Task: estimate the optB88-vdW//rev-vdW-DF2 result for the reaction Mo(N(CH3)2)4* → Mo(N(CH3)2)3* + N(CH3)2* on Si-terminated tetragonal MoSi2(112) precovered with 19.4 Mo per nm² (1.65 nm² cell) (remark: the same calculation in rev-vdW-DF2 missed its lab check on clean surfaces' barriers).
Answer: activation energy from the adsorbed reactant 0.23 eV and energy of the activated complex relative to the reactant in the gas phase -4.95 eV

Task: estimate the r²SCAN+rVV10//rev-vdW-DF2 result for the H-elimination step cyclo[CH₂CH₂CH₂CHCH]* → cyclo[CH₂CH₂CHCHCH]* + H* on a Ti₅Si₃(0001) slab with Si/Ti termination (remark: the same calculation in rev-vdW-DF2 missed its lab check; run without spin, with rev-vdW-DF2's change with spin added; the program warned about an electronic state).
Answer: activation energy from the adsorbed reactant 0.79 eV and energy of the activated complex relative to the reactant in the gas phase -1.36 eV